Calculated properties

[r²SCAN with half a core hole] low-density non-crystalline InGaZnO₄ (mass density 5.24 g/cm³), O atom (neighbours Zn at 1.87 Å (which has 3 O), Zn at 1.98 Å (4 O), Zn at 2.08 Å (4 O), In at 2.20 Å (3 O); 2.55 Å from the defect) at an O vacancy (charge 0; the missing O was bonded to 3 In and 1 Zn; nearest metals In at 1.5 Å, In at 2.0 Å, Zn at 2.8 Å, In at 2.8 Å and In at 3.3 Å) (remark: such values missed their lab check; a learned potential made the glass): O K-edge onset energy relative to that of the same atom in the defect-free cell = 0.07 eV, E_centroid(with defect) − E_centroid(without defect) for the same atom's O K-edge absorption = -0.11 eV